First-principles data

compound	system	functional	remark	minimum interatomic distance between Cl of the adsorbed molecule and H of the substrate surface [Å]	closest approach of the molecule's Mo to any inhibitor O atom [Å]	minimum interatomic distance between Mo of the adsorbed molecule and O of the substrate surface [Å]	height of the precursor's Mo relative to the undisturbed layer's topmost non-H atom [Å]	Q_Bader(adsorbate) [e]
amorphous SiO2 with 4.1 OH/nm²	MoO2Cl2 adsorbed on a full inhibitor layer of trimethoxy(phenyl)silane (bound by SiPh(OMe)3 + H* → SiC8H11O2* + CH4O; 2.1 per nm²), 1.45 nm² cell	r2SCAN+rVV10	one patch of a glass that a learned potential made; the slab has a lower form	2.40	2.51	2.22	-2.6	-0.12